Calculated properties

At the DD-PBE0 on HSE06 geometries level, the point defect Mo_i in Si (charge +1, spin 1/2, about C3v symmetry, nucleus: Si with 4 Si at 2.36 to 2.37 Å, 5.93 Å from the atom with the most spin, mean of 3 alike) (remark: sensitive to the k-mesh; the isotropic part lacks core polarization) shows an isotropic ²⁹Si hyperfine coupling a of -5.51 MHz and an axial ²⁹Si hyperfine coupling b (A∥ = a + 2b) of -1.27 MHz.
At the HSE06 level, Ir on Si's site in α-quartz SiO2 [P3221] (charge +2, spin 1/2, about C2 symmetry, nucleus: Si with 4 O at 1.58 to 1.74 Å, 3.23 Å from the atom with the most spin, mean of 2 alike) (remark: the isotropic part lacks core polarization) shows an isotropic ²⁹Si hyperfine coupling a of 1.66 MHz and an axial ²⁹Si hyperfine coupling b (A∥ = a + 2b) of -0.43 MHz.
At the PBEsol on HSE06 geometries level, the As_Si-O_C associate in 4H-SiC (4H polytype, charge +2, spin 1/2, on the hexagonal site of C and the quasi-cubic site of Si, about Cs symmetry, nucleus: Si with 4 C at 1.87 to 1.89 Å, 2.98 Å from the atom with the most spin) (remark: the isotropic part lacks core polarization) shows an isotropic ²⁹Si hyperfine coupling a of -19.0 MHz and an axial ²⁹Si hyperfine coupling b (A∥ = a + 2b) of -3.04 MHz.